Calculated properties

- Sr2BrClF2 (space group P4mm): DFT (r2SCAN) hole mass (in the ab plane) 4.3 m_e, hole mass (along c) 16 m_e
- BaLaCuS3 (space group Cmcm): r2SCAN+rVV10 hole mass (along a) 1.1 m_e, hole mass (along b) 1.7 m_e, hole mass (along c) 2.5 m_e